Calculated properties

formula; theory; remark; Allen-Feldman thermal conductivity at 300 K [W/(m K)]; thermal diffusivity at 300 K [mm²/s]
amorphous SiH (atomic ratio Si:H = 92:8, 2.391 g/cc); r2SCAN+rVV10; "a learned potential made the glass; this method failed its lab check; its conductivities tend to be low"; 0.722; 0.410
amorphous In₀.₄₇Zn₀.₃Zr₀.₂₃O₁.₄₇; r2SCAN+rVV10; "a learned potential made the glass; this method failed its lab check; its conductivities tend to be low"; 0.850; 0.334